monoclinic YInSe3 in Cm, No. 8 was studied in rev-vdW-DF2, where its volume equals 28.8 Å³ per atom.

Within DFT-r2SCAN, trigonal Ni6AuAg3InSn in P3m1, No. 156 is found to have a volume of 15.9 Å³ per atom.

Within PET-OMat-S (machine-learned potential), rhombohedral Rh3Ga2Al2 in R-3m, No. 166 is found to have a volume of 15.1 Å³ per atom.

Within DFT-r2SCAN, KLiZnO2 in C2/m is found to have a volume of 12.7 Å³ per atom.

Within DFT-HSE06, monoclinic V2RuIrRh8 in C2/m, No. 12 is found to have a volume of 13.4 Å³ per atom.

monoclinic Li2Ba2ThS5 in C2/m, No. 12 was studied in DFT-r2SCAN, where its volume equals 25.1 Å³ per atom.

tetragonal Hf3RuPd2 in P4/mmm, No. 123 was studied in DFT-PBEsol, where its volume equals 17.3 Å³ per atom.

Within SOGGA, trigonal LaIrRhO6 in P312, No. 149 (remark: not the ground state) is found to have a volume of 13.2 Å³ per atom.